Calculated properties

With r2SCAN+rVV10, we obtain for tetragonal P42/nmc Hf0.5Zr0.5O2 with Gd substituting 3.12% of the cation sites and F substituting 1.56% of the anion sites (zero stress, one Zr16Hf15GdO63F special quasirandom structure (SQS)) (remark: not checked against measurements) a smallest pseudocubic lattice constant of 5.077 Å, an intermediate-length cell edge in the pseudocubic setting of 5.080 Å and a longest pseudocubic lattice constant of 5.200 Å.

Calculations on antipolar orthorhombic Pbca ZrO2 with cation fractions of 6.25% scandium and 6.25% niobium (zero stress, one Zr28Sc2Nb2O64 special quasirandom structure (SQS)) with DFT-LDA (remark: not checked against measurements) yield a smallest pseudocubic lattice constant of 4.969 Å, an intermediate-length cell edge in the pseudocubic setting of 5.018 Å and a longest pseudocubic lattice constant of 5.196 Å.

With r²SCAN, we obtain for antiferroelectric orthorhombic (Pbca) HfO2 doped with nitrogen at 6.25% of the anion sites and compensated by vacancies at 3.12% of the oxygen sites (fully relaxed Hf32O58N4 supercell) (remark: not checked against measurements) a smallest pseudocubic lattice constant of 5.023 Å, an intermediate-length cell edge in the pseudocubic setting of 5.087 Å and a longest pseudocubic lattice constant of 5.207 Å.

Calculations on tetragonal (P42/nmc) ZrO2 co-doped with 6.25 at.% In and 6.25 at.% Nb (cation basis) (zero stress, one Zr28In2Nb2O64 special quasirandom structure (SQS)) with r²SCAN (remark: not checked against measurements) yield a smallest pseudocubic lattice constant of 5.090 Å, an intermediate-length cell edge in the pseudocubic setting of 5.094 Å and a longest pseudocubic lattice constant of 5.251 Å.